DFT results

1. post-reaction complex of the ligand exchange VCl4 + Al(C2H5)3 → V(C2H5)Cl3 + Al(C2H5)2Cl in the gas phase, calculated as a doublet: ωB97X-D3(BJ) V-Cl distance (bond that the reaction breaks) 2.47 Å, V-Cl Mayer bond order (bond that the reaction breaks) 0.56, Al-C distance (bond that the reaction breaks) 4.74 Å, Al-C Mayer bond order (bond that the reaction breaks) 0.00, V-C distance (bond that the reaction forms) 1.99 Å, V-C Mayer bond order (bond that the reaction forms) 1.09